Computed values

At the r2SCAN level, rhombohedral gold indium niobium fluoride (AuIn7Nb8F48) [#148] shows a volume of 18.7 Å³ per atom.

At the derived from a search for surface states (r2SCAN) level, monoclinic gallium aluminum nitride (GaAl2N3) [#8] (remark: may differ on a face or cut of like energy) shows a share of the crystal's semilocal gap that the face keeps of 72 %.

At the HSE06 level, rhombohedral calcium aluminum phosphide (CaAl2P2) [#166] shows a volume of 21.3 Å³ per atom.

According to HISS, CuAlTe2 [I-42d] has a calculated band gap by HISS of 2.60 eV and a calculated excess of the least direct gap over the band gap by HISS of 0.02 eV. In experiments on it, the band gap is 2.06 eV (approximate).

According to r2SCAN, from the Fermi surface, Zr4GaN2 [Cmcm] has a mean plasma frequency of 3.24 eV.

At the r2SCAN+rVV10 level, AuInSe2 [C2/m] shows a density of 7.30 g/cm³ and a cohesive energy of 3.32 eV/atom.

According to r2SCAN, the (10-10) surface of MgSO3 [R-3] has a surface energy of 0.44 J/m².

At the r2SCAN level, the (01-12) face of trigonal intermetallic Ti3MoGa2 [#164] shows a work function of 4.52 eV.

According to r2SCAN, Hf5Hg3 [I4/mcm] has a volume of 21.2 Å³ per atom.

According to r2SCAN+rVV10, tetragonal cesium manganese bromide (Cs2MnBr5) [#123] has a calculated band gap of 0.85 eV.

According to HSE06, stannite Cu2CdSiTe4 has a volume of 28.2 Å³ per atom.

According to HSE06 with spin-orbit coupling where it matters, over all directions, tetragonal radium strontium titanium oxide (RaSrTi2O6) [#123] has a mean electron effective mass of 0.73 electron masses.